crystal; symmetry; case; method; remark; result
Cd4SSe2Te; P3m1, No. 156; -; DFT (PBEsol); -; "C44 12.33 GPa; Poisson's ratio (Voigt–Reuss–Hill average) 0.368; polycrystalline longitudinal sound velocity 3.526 km s⁻¹; S-wave velocity of the polycrystalline material 1.609 km s⁻¹; elastic Debye temperature θ_D 176.4 K"
ZrRuAl; P-62m, No. 189; -; SCAN+rVV10; -; atomic volume 16.8 A^3/atom
cesium azide; P4/mmm, No. 123; -; SevenNet-l3i5+D3(BJ) (machine-learned potential); -; "G_VRH 5.90 GPa; isotropic Young's modulus in the Voigt–Reuss–Hill (VRH) scheme 15.89 GPa; C11 26.07 GPa; C12 5.98 GPa; C13 10.93 GPa; C33 61.90 GPa"
Zn4SSeTe2; Cm, No. 8; -; r2SCAN meta-GGA; -; atomic volume 24.8 A^3/atom
IrPd3; Pm-3m, No. 221; -; WC; -; atomic volume 14.5 A^3/atom
BeZnS2; P-4m2, No. 115; -1.5% uniaxial strain along [001]; DFT (PBEsol); -; "lowest zone-centre optic mode frequency (negative when imaginary) 144.9 cm^-1; κ_l,avg (300 K) 30.38 W/(m·K); in-plane (⊥ c) lattice thermal conductivity at 300 K 34.06 W/(m·K); κ_ph ∥ c at 300 K 23.00 W/(m·K); Tr(κ_L)/3 at 300 K with zero isotopic mass variance 33.84 W/(m·K)"
Zr2SiGeO8; I-4m2; -; G0W0+BSE; -; "binding energy of the lowest zero-momentum exciton 0.874 eV; E_X (lowest bright state) 6.697 eV; refractive index at 589 nm including excitonic effects 2.028"
InAl3Bi4; Cm, No. 8; -; DFT (PBEsol); -; incompressibility 41 GPa
PbSn5Te6; C2/m, No. 12; -; MACE-MPA-0 (machine-learned potential); -; formation energy from the elements -0.33 eV/atom
LiSrZnF6; P312; -; mBEEF; -; formation energy from the elements -2.92 eV/atom
BiSb3Se6; Cm; -; rVV10; -; formation energy from the elements -0.28 eV/atom
BaMg2SeS2; Immm, No. 71; -; DFT (PBEsol); without LO-TO splitting; highest Γ-point phonon frequency 299 cm^-1